Calculated properties

r2SCAN+U run on Mn3Fe3Sc4Cr2O18 (P31m) finished: maximum local magnetic moment = 3.84 μB, saturation magnetisation μ_0M_s = 0.18 T, energetic preference for ferromagnetism over the lowest-lying alternative ordering = -100.8 meV per magnetic atom
r2SCAN+U run on Fe4O5 (C2) finished: magnetic moment per atom = 0.00 Bohr magnetons per atom